DFT results

Formula & Symmetry & System & Functional & Remark & ¹⁷O A-tensor eigenvalue of smallest magnitude [MHz] & ¹⁷O principal hyperfine coupling constant (middle by magnitude) [MHz] & Largest-magnitude principal value of the ¹⁷O hyperfine tensor [MHz] & Core-polarisation term of the isotropic ¹⁷O HFCC [MHz] \\
\hline
monoclinic HfO2 & P21/c & S on O's site, charge +1, spin 1/2, on the O site with 3 Hf at a mean 2.08 Å, about C1 symmetry, nucleus: O with 4 Hf at 2.16 to 2.28 Å, 2.82 Å from the atom with the most spin & HSE06 & this charge is never the stable one & -10.5 & -10.5 & -34.0 & 6.37 \\
alpha-quartz SiO2 & P3221 & Si self-interstitial, charge +1, spin 1/2, about C1 symmetry, nucleus: O with 2 Si at 1.60 to 1.64 Å, 2.78 Å from the atom with the most spin & HSE06 & the state is in doubt & -27.2 & -27.5 & -49.5 & 5.29 \\
alpha-Al2O3 & R-3c & Al vacancy defect, charge -2, spin 1/2, about C1 symmetry, nucleus: O with 3 Al at 1.77 to 1.84 Å, 2.7 Å from the atom with the most spin & HSE06 & - & 0.03 & 0.08 & -13.7 & 3.48 \\
InGaZnO4 & P2/m & Sn–N defect pair (Sn_Ga–N_O), Ga and Zn ordered in rows, charge +1, spin 1/2, on the O site with 2 Ga and 2 Zn at a mean 2.03 Å, about C1 symmetry, nucleus: O with 1 Zn at 1.99 Å and 3 In at 2.16 to 2.17 Å, 2.89 Å from the atom with the most spin & HSE06 & - & -4.13 & -4.26 & -20.4 & 4.34 \\